DFT results

LDA predicts that ZrRuMnAl in F-43m has a net moment of 0.5 μB/atom.

HSE06 gives Co2Fe3Mn2 in Cm, monoclinic (+1.8% shear, axes [010] and [001]) a net moment of 2.7 μB/atom.

TM gives Ag2Co2Cu3 in R3m, rhombohedral (at a pressure of 6 GPa) a net moment of 0.5 μB/atom.

HSE06 predicts that Al3Co3CuIr in P4mm, tetragonal has a net moment of 0.6 μB/atom.

MS1 predicts that Ag2Cu2O3 in I4_1/amd, tetragonal (at a pressure of 9 GPa) (remark: doubtful) has a net moment of 0.0 μB/atom.

WC gives Co5Ru4 in I4/mmm, tetragonal (fixed Co5Pt4 cell) a net moment of 0.7 μB/atom.

TM predicts that Fe5Ni7 in C2/m, monoclinic has a net moment of 1.5 μB/atom.

HSE06 gives Al2CoNi5 in I4/mmm, tetragonal (fixed Ni5PtAl2 cell) a net moment of 0.5 μB/atom.

BLYP gives Ca2O4V in Pbam, orthorhombic ((010)-layered antiferromagnetic order) a net moment of 0.0 μB/atom.

r2SCAN predicts that Au6NbNi in P4/mmm, tetragonal (remark: doubtful: two programs disagree under PBEsol) has a net moment of 0.0 μB/atom.

HISS predicts that CoFe7 in Fm-3m, cubic has a net moment of 2.9 μB/atom.

PBEsol predicts that CoIn2O6Si in R3, rhombohedral (fixed CoIn2GeO6 cell) has a net moment of 0.3 μB/atom.

r2SCAN predicts that CuIn2MnS4 in Pmm2, orthorhombic has a net moment of 0.5 μB/atom.

LAK predicts that Mg3ZnV2O8 in R-3m has a net moment of 0.1 μB/atom.

r2SCAN predicts that CuF6Sr2 in Cmce, orthorhombic (-1% axial strain in the [100] direction) has a net moment of 0.1 μB/atom.

PBEsol predicts that BaMn2Ge2 in I4/mmm (spins ferromagnetic) has a net moment of 0.8 μB/atom.